Q: What does r2SCAN give for an In atom (bonded to 5 O; to 6 O without the defect; 3.31 Å from the defect) at interstitial H (charge -1; as a hydroxyl; nearest metals Ga at 2.3 Å, Ga at 2.4 Å, Ga at 2.6 Å, Ga at 3.0 Å and In at 3.3 Å) in amorphous In-Ga oxide (In:Ga = 1:2) (remark: not checked against measurements; a learned potential made the glass; metals trap two of the electrons, and in HSE06 such forms are almost never as stable as charge +1; without the cell's charged background, about 0.2 eV higher per unit of positive charge; with the core hole its sign may differ)?
A: The In 1s XPS binding energy shift (initial-state approximation) referenced to the mean of all In sites in the defect-free film is 0.35 eV and the change in the atom's initial-state In 1s binding energy on introducing the defect is -0.02 eV.

Task: estimate the r2SCAN result for a vacancy of O next to interstitial H in HfSiO4 (I41/amd) (charge +1) (remark: the H fills the vacancy).
Answer: Bader atomic charge at a single Si site (distance to defect centre: 1.6 Å) 3.09 e, Bader atomic charge at a single Hf site (distance to defect centre: 2.3 Å) 2.69 e, Bader atomic charge at a single O site (distance to defect centre: 2.4 Å) -1.50 e, Bader atomic charge at a single O site (distance to defect centre: 2.5 Å) -1.49 e, Bader atomic charge at a single Hf site (distance to defect centre: 2.5 Å) 2.72 e and average Bader charge of 4 O atoms 2.7 Å from the defect center -1.48 e